Calculations on CoGeMn$_{2}$ [#123] (+3% biaxial strain in the (001) plane) with PBEsol+DMFT yield a largest lasting moment of a d shell in the paramagnet of 2.541 μB and a largest instantaneous moment of a d shell of 2.971 μB.
With PBEsol+DMFT, we obtain for Fe7Ni2 [P-3m1] a largest lasting moment of a d shell in the paramagnet of 1.990 μB and a largest instantaneous moment of a d shell of 2.455 μB.
Calculations on Al$_{5}$MoRh$_{4}$ [#123] (on the lattice of Ti5MoRh4) with PBEsol+DMFT yield a largest lasting moment of a d shell in the paramagnet of 0.647 μB, a largest instantaneous moment of a d shell of 1.907 μB and a mass enhancement of the quasiparticles of 1.359.
With PBEsol+DMFT, we obtain for RuCuO3 [R-3] a largest lasting moment of a d shell in the paramagnet of 0.897 μB, a largest instantaneous moment of a d shell of 1.750 μB and a mass enhancement of the quasiparticles of 2.645.
Calculations on Ga$_{9}$Mn$_{3}$Y [#12] (on the lattice of YMn3Al9) with PBEsol+DMFT yield a largest lasting moment of a d shell in the paramagnet of 1.353 μB, a largest instantaneous moment of a d shell of 2.341 μB and a mass enhancement of the quasiparticles of 2.273.
Calculations on Ag$_{2}$CoCu$_{2}$ [#139] (-1% biaxial strain in the (001) plane) with PBEsol+DMFT yield a largest lasting moment of a d shell in the paramagnet of 1.372 μB, a largest instantaneous moment of a d shell of 1.740 μB and a mass enhancement of the quasiparticles of 5.028.
With PBEsol+DMFT, we obtain for FeNi5 [Cmmm] a largest lasting moment of a d shell in the paramagnet of 2.486 μB and a largest instantaneous moment of a d shell of 2.725 μB.
Calculations on MnCr2SiSe6 [R3] (+2% biaxial strain in the (0001) plane, other dimensions held) with PBEsol+DMFT yield a largest lasting moment of a d shell in the paramagnet of 4.394 μB and a largest instantaneous moment of a d shell of 4.447 μB.
With PBEsol+DMFT, we obtain for VGaF3 [Pm-3m] (+2% biaxial strain in the (001) plane, other dimensions held) a largest lasting moment of a d shell in the paramagnet of 2.952 μB and a largest instantaneous moment of a d shell of 2.992 μB.
Calculations on AuHgNi$_{10}$ [#12] (+6.75% shear strain between [010] and [100]) with PBEsol+DMFT yield a largest lasting moment of a d shell in the paramagnet of 0.335 μB, a largest instantaneous moment of a d shell of 1.026 μB and a mass enhancement of the quasiparticles of 2.375.
With PBEsol+DMFT, we obtain for VIrCoNi [Pmmm] a largest lasting moment of a d shell in the paramagnet of 0.457 μB, a largest instantaneous moment of a d shell of 1.829 μB and a mass enhancement of the quasiparticles of 1.621.
With PBEsol+DMFT, we obtain for Ag$_{2}$CuFeO$_{8}$P$_{2}$ [#81] (+1.5% uniaxial strain along [001]) a largest lasting moment of a d shell in the paramagnet of 3.826 μB and a largest instantaneous moment of a d shell of 3.851 μB.
Calculations on Br$_{3}$CsPd [#194] (on the lattice of CsNiBr3) with PBEsol+DMFT yield a largest lasting moment of a d shell in the paramagnet of 1.231 μB and a largest instantaneous moment of a d shell of 1.403 μB.
Calculations on Fe6AlGaSi4 [P6/mmm] with PBEsol+DMFT yield a largest lasting moment of a d shell in the paramagnet of 1.058 μB, a largest instantaneous moment of a d shell of 1.926 μB and a mass enhancement of the quasiparticles of 2.638.
Calculations on orthorhombic GeNi (+2.25% shear strain between [010] and [100]) with PBEsol+DMFT yield a largest lasting moment of a d shell in the paramagnet of 0.029 μB, a largest instantaneous moment of a d shell of 0.985 μB and a mass enhancement of the quasiparticles of 1.155.
Calculations on Cs$_{2}$CuF$_{6}$Tl [#225] with PBEsol+DMFT yield a largest lasting moment of a d shell in the paramagnet of 0.717 μB and a largest instantaneous moment of a d shell of 0.992 μB.